First-principles data

Task: estimate the r2SCAN meta-GGA result for YCr4Fe8 in I4/mmm.
Answer: (ρλ)_max (worst transport axis) 19.7 ×10⁻¹⁶ Ω m² and degree of spin polarization of the current 30 %

Task: estimate the r2SCAN meta-GGA result for Sc3Ni2Zn in P4/mmm.
Answer: (ρλ)_max (worst transport axis) 20.1 ×10⁻¹⁶ Ω m²

Q: What does r2SCAN meta-GGA give for Ta3W in R-3m?
A: The (ρλ)_max (worst transport axis) is 5.85 ×10⁻¹⁶ Ω m².

Task: estimate the r2SCAN meta-GGA result for In3NiMg6 in #58.
Answer: (ρλ)_max (worst transport axis) 21.6 ×10⁻¹⁶ Ω m²

Task: estimate the r2SCAN meta-GGA result for Zn6Ni6La in #71.
Answer: (ρλ)_max (worst transport axis) 26.3 ×10⁻¹⁶ Ω m²

Q: What does r2SCAN meta-GGA give for Pd2Ni2ZrHf2P4 in #6?
A: The (ρλ)_max (worst transport axis) is 139 ×10⁻¹⁶ Ω m².

Task: estimate the r2SCAN meta-GGA result for Zn2IrY in #62.
Answer: (ρλ)_max (worst transport axis) 36.2 ×10⁻¹⁶ Ω m²

Task: estimate the r2SCAN meta-GGA result for Rh2Ni2Zr2HfAs4 in #6.
Answer: (ρλ)_max (worst transport axis) 50.4 ×10⁻¹⁶ Ω m²

Q: What does r2SCAN meta-GGA give for Y3BSe2 in #70?
A: The (ρλ)_max (worst transport axis) is 193 ×10⁻¹⁶ Ω m².

Task: estimate the r2SCAN meta-GGA result for GaInAu2Y in #129.
Answer: (ρλ)_max (worst transport axis) 14.4 ×10⁻¹⁶ Ω m²

Q: What does r2SCAN meta-GGA give for Cu4Rh3 in #139?
A: The (ρλ)_max (worst transport axis) is 22.5 ×10⁻¹⁶ Ω m².

Task: estimate the r2SCAN meta-GGA result for Pd8SbTe2 in #12.
Answer: (ρλ)_max (worst transport axis) 28.2 ×10⁻¹⁶ Ω m²